DFT-r2SCAN run on poitevinite (CuSO4·H2O) finished: vibrational Helmholtz free energy at 50 K = 140 meV per atom, vibrational Helmholtz free energy at 100 K = 139 meV per atom, vibrational Helmholtz free energy at 200 K = 131 meV per atom, vibrational Helmholtz free energy at 298 K = 119 meV per atom, vibrational Helmholtz free energy at 600 K = 52 meV per atom, vibrational Helmholtz free energy at 1000 K = -83 meV per atom
HSE06+SOC run on CuNbF6 (space group Fm-3m), electrons (remark: The electrons are so heavy that they may hop rather than move in bands, which the calculation assumes) finished: Seebeck coefficient S at T = 600 K and doping concentration 1e+18 cm⁻³ = -874 uV/K, Seebeck coefficient S at T = 600 K and doping concentration 1e+19 cm⁻³ = -675 uV/K, Seebeck coefficient S at T = 600 K and doping concentration 1e+20 cm⁻³ = -477 uV/K, Seebeck coefficient S at T = 600 K and doping concentration 1e+21 cm⁻³ = -277 uV/K
HSE06+SOC run on Ba2GeP2 (space group P21/c) finished: S (undoped, highest-σ direction, 600 K) = -483 uV/K, S (undoped, highest-σ direction, 900 K) = -333 uV/K, Seebeck coefficient S of the undoped material at 600 K along the axis of second-highest conductivity = -772 uV/K, Seebeck coefficient S of the undoped material at 900 K along the axis of second-highest conductivity = -570 uV/K, S (undoped, third-best conducting axis, 600 K) = 477 uV/K, S (undoped, third-best conducting axis, 900 K) = 330 uV/K
r2SCAN+U run on monoclinic BiNi2BP2O10 (space group #11) finished: √⟨u²⟩ per Cartesian component for Bi at 0 K = 0.031 Å, √⟨u²⟩ per Cartesian component for Ni at 0 K = 0.041 Å, √⟨u²⟩ per Cartesian component for B at 0 K = 0.050 Å, √⟨u²⟩ per Cartesian component for P at 0 K = 0.038 Å, √⟨u²⟩ per Cartesian component for O at 0 K = 0.055 Å
HSE06+SOC run on Ba2Se3S (space group P1) finished: S (undoped, highest-σ direction, 900 K) = -863 uV/K, Seebeck coefficient S of the undoped material at 900 K along the axis of second-highest conductivity = 296 uV/K, S (undoped, third-best conducting axis, 900 K) = 347 uV/K
DFT-r2SCAN run on KSn4(PO4)3 (space group R3c) finished: ordinary refractive index = 1.816, refractive index for polarisation parallel to the c-axis = 1.805
DFT-r2SCAN run on Zn4TeSe2S (space group I-42m), at 300 K finished: ω at 50% κph accumulation (100 nm grains) = 54 cm⁻¹, ω at 90% κph accumulation (100 nm grains) = 123 cm⁻¹
r2SCAN+U run on CrMoO3 (space group R-3), at 300 K finished: κL along a in a single 100 nm grain = 14 W/(m·K), lattice thermal conductivity along the b axis within a single 100 nm grain = 14 W/(m·K), lattice contribution to the thermal conductivity along c within one grain of size 100 nm = 16 W/(m·K)
DFT-r2SCAN run on La2Rh3Si5 (space group Ibam) finished: electrical resistivity at 300 K = 110 μΩ·cm
DFT-r2SCAN run on hexagonal V3S4 (trivanadium tetrasulfide) (space group #176) finished: vibrational Helmholtz free energy at 50 K = 46 meV per atom, vibrational Helmholtz free energy at 100 K = 44 meV per atom, vibrational Helmholtz free energy at 200 K = 33 meV per atom, vibrational Helmholtz free energy at 298 K = 13 meV per atom, vibrational Helmholtz free energy at 600 K = -91 meV per atom, vibrational Helmholtz free energy at 1000 K = -287 meV per atom
DFT-r2SCAN run on α-niobium dioxide, 300 K finished: 50% quantile of the κL-weighted phonon frequency distribution = 82 cm⁻¹, 90% quantile of the κL-weighted phonon frequency distribution = 188 cm⁻¹
r2SCAN+U run on orthorhombic Mg2NiO4 (space group #74), 300 K finished: κph ∥ a = 39 W/(m·K), κph ∥ b = 27 W/(m·K), lattice thermal conductivity along the c axis = 28 W/(m·K)
DFT-r2SCAN run on L21 Pd2MnAl, palladium 3d core state, reference: palladium, in space group 225 finished: binding energy relative to the Fermi level = 336.71 eV, core-level shift = 1.63 eV, core-level shift excluding final-state screening = 1.02 eV, final-state screening contribution to the chemical shift = 0.61 eV
r2SCAN+rVV10 run on rhombohedral Cs2LiInCl6 (space group #166) finished: first moment of the normalized cesium partial phonon density of states = 55 cm⁻¹, first moment of the normalized lithium partial phonon density of states = 227 cm⁻¹, first moment of the normalized indium partial phonon density of states = 135 cm⁻¹, first moment of the normalized chlorine partial phonon density of states = 151 cm⁻¹
HSE06+SOC run on monoclinic CuInMo2O8 (space group #15), electron carriers finished: Seebeck coefficient S at room temperature and doping concentration 1e+18 cm⁻³ = -626 uV/K, Seebeck coefficient S at room temperature and doping concentration 1e+19 cm⁻³ = -428 uV/K, Seebeck coefficient S at room temperature and doping concentration 1e+20 cm⁻³ = -234 uV/K, Seebeck coefficient S at room temperature and doping concentration 1e+21 cm⁻³ = -74 uV/K
DFT-r2SCAN run on zircon-type samarium vanadate finished: √⟨u²⟩ per Cartesian component for Sm at 298 K = 0.069 Å, √⟨u²⟩ per Cartesian component for V at 298 K = 0.068 Å, √⟨u²⟩ per Cartesian component for O at 298 K = 0.098 Å
DFT-r2SCAN run on monoclinic HgBeS2 (space group #8) (remark: signs depend on the cell's orientation) finished: second-harmonic generation coefficient d33 = 29.9 pm/V, second-harmonic generation coefficient d11 = 27.4 pm/V, second-harmonic generation coefficient d13 = -18.9 pm/V, second-harmonic generation coefficient d31 = 13.7 pm/V, second-harmonic generation coefficient d12 = -12.9 pm/V, second-harmonic generation coefficient d32 = -12.2 pm/V
r2SCAN+U run on tetragonal Mg6ZnMnO8 (space group #123) (remark: without LO-TO splitting) finished: highest Γ-point phonon frequency = 617 cm⁻¹
DFT-r2SCAN run on BaZr2O5 (space group C2/m) finished: √⟨u²⟩ per Cartesian component for Ba at 0 K = 0.042 Å, √⟨u²⟩ per Cartesian component for Zr at 0 K = 0.034 Å, √⟨u²⟩ per Cartesian component for O at 0 K = 0.061 Å
r2SCAN+U run on trigonal MgNi2O3 (space group #164), 600 K finished: 50% quantile of the κL-weighted phonon frequency distribution = 114 cm⁻¹, 90% quantile of the κL-weighted phonon frequency distribution = 328 cm⁻¹
HSE06+SOC run on K3NaCr2O8 (space group P-3m1), holes finished: Seebeck coefficient S at T = 600 K and doping concentration 1e+18 cm⁻³ = 857 uV/K, Seebeck coefficient S at T = 600 K and doping concentration 1e+19 cm⁻³ = 659 uV/K, Seebeck coefficient S at T = 600 K and doping concentration 1e+20 cm⁻³ = 461 uV/K, Seebeck coefficient S at T = 600 K and doping concentration 1e+21 cm⁻³ = 263 uV/K
HSE06+SOC run on calcium ferrite-type magnesium aluminate (space group #62), hole carriers finished: Seebeck coefficient S at room temperature and doping concentration 1e+18 cm⁻³ = 746 uV/K, Seebeck coefficient S at room temperature and doping concentration 1e+19 cm⁻³ = 548 uV/K, Seebeck coefficient S at room temperature and doping concentration 1e+20 cm⁻³ = 352 uV/K, Seebeck coefficient S at room temperature and doping concentration 1e+21 cm⁻³ = 168 uV/K
DFT-r2SCAN run on CaAgBiS3 (space group P21/m) finished: high-frequency relative permittivity = 7.88, phonon contribution to the static permittivity = 44.3, refr. index = 2.81, birefringence Δn = 0.288, electronic zero-frequency reflectivity R(0) = 0.225, αe = 23.4 Å³ per formula unit
r2SCAN+U run on tetragonal ScSnMoO6 (space group #102) finished: size of the spin moment per molybdenum atom with spin-orbit interaction included = 0.55 μ_B